Calculated properties

We ran PET-OMat-S (machine-learned potential) on V3TaGe8 (Immm) and found that its shear modulus (VRH average) is 90.16 GPa, its VRH Young's modulus is 222.3 GPa, its ν_VRH is 0.233, its vL (polycrystal) is 5.601 km s⁻¹, its polycrystalline shear wave velocity is 3.306 km s⁻¹ and its Debye temperature from elastic constants is 438.8 K. When Y2NOCl (P3m1) is calculated with SevenNet-l3i5 (machine-learned potential), the shear modulus (VRH average) is 30.39 GPa, the VRH Young's modulus is 80.82 GPa, the elastic tensor component C11 is 151.4 GPa, the elastic tensor component C12 is 84.66 GPa, the elastic tensor component C13 is 38.80 GPa and the elastic tensor component C33 is 110.4 GPa. We ran SevenNet-l3i5 (machine-learned potential) on CoAu2MgC (P4/mmm) (lattice fixed to that of MgRh2CoC) and found that its shear modulus (VRH average) is 69.71 GPa, its VRH Young's modulus is 196.6 GPa, its elastic tensor component C11 is 547.8 GPa, its elastic tensor component C12 is 279.0 GPa, its elastic tensor component C13 is 248.3 GPa and its elastic tensor component C33 is 624.5 GPa. When Al5Mn2Zr (I4/mmm) is calculated with PET-OMat-S (machine-learned potential), the shear modulus (VRH average) is 74.54 GPa, the VRH Young's modulus is 182.5 GPa, the Γ-point frequency of the computational cell's topmost phonon branch is 350.9 cm-1, the ν_VRH is 0.224, the vL (polycrystal) is 6.788 km s⁻¹ and the polycrystalline shear wave velocity is 4.047 km s⁻¹. In experiments on ZnTe (F-43m), the shear modulus is 23.5 GPa and the Young's modulus is 61 GPa (literature aggregate value). When ZnTe (R3m) is calculated with Stillinger-Weber (force field), the shear modulus (VRH average) is 20.11 GPa, the VRH Young's modulus is 53.34 GPa, the elastic tensor component C11 is 79.43 GPa, the elastic tensor component C12 is 38.44 GPa, the elastic tensor component C13 is 35.90 GPa and the elastic tensor component C33 is 81.80 GPa. We ran PET-OMat-S (machine-learned potential) on Mn2B2Ge (Cmmm) and found that its shear modulus (VRH average) is 57.56 GPa, its VRH Young's modulus is 157.1 GPa, its ν_VRH is 0.365, its vL (polycrystal) is 6.162 km s⁻¹, its polycrystalline shear wave velocity is 2.841 km s⁻¹ and its Debye temperature from elastic constants is 449.8 K. We ran MACE-MPA-0 (machine-learned potential) on NiPd6 (C2/m) and found that its shear modulus (VRH average) is 50.26 GPa, its VRH Young's modulus is 135.8 GPa, its ν_VRH is 0.351, its vL (polycrystal) is 4.437 km s⁻¹, its polycrystalline shear wave velocity is 2.126 km s⁻¹ and its Debye temperature from elastic constants is 289.4 K. We ran PET-OMat-S (machine-learned potential) on SnHf5Si2 (I4/mcm) and found that its shear modulus (VRH average) is 62.86 GPa, its VRH Young's modulus is 161.3 GPa, its elastic tensor component C11 is 224.1 GPa, its elastic tensor component C12 is 61.87 GPa, its elastic tensor component C13 is 94.96 GPa and its elastic tensor component C33 is 166.8 GPa. When NaKCsP (P-3m1) is calculated with SevenNet-l3i5 (machine-learned potential), the shear modulus (VRH average) is 9.92 GPa, the VRH Young's modulus is 24.94 GPa, the elastic tensor component C11 is 29.52 GPa, the elastic tensor component C12 is 11.19 GPa, the elastic tensor component C13 is 9.58 GPa and the elastic tensor component C33 is 33.95 GPa. We ran PET-OMat-S (machine-learned potential) on Y4SrTe5 (R-3m) and found that its shear modulus (VRH average) is 19.86 GPa, its VRH Young's modulus is 52.84 GPa, its elastic tensor component C11 is 78.58 GPa, its elastic tensor component C12 is 32.45 GPa, its elastic tensor component C13 is 45.03 GPa and its elastic tensor component C33 is 65.55 GPa. When Ga5AsSb4 (I-4) is calculated with DFT-PBEsol, the shear modulus (VRH average) is 32.02 GPa, the VRH Young's modulus is 80.14 GPa, the elastic tensor component C11 is 90.46 GPa, the elastic tensor component C12 is 32.22 GPa, the elastic tensor component C13 is 38.53 GPa and the elastic tensor component C33 is 84.31 GPa. When Sn3Te4 (C2/m) is calculated with MACE-MPA-0 (machine-learned potential) (remark: doubtful), the shear modulus (VRH average) is 11.66 GPa, the VRH Young's modulus is 30.51 GPa, the ν_VRH is 0.308, the vL (polycrystal) is 2.596 km s⁻¹, the polycrystalline shear wave velocity is 1.367 km s⁻¹ and the Debye temperature from elastic constants is 141.9 K.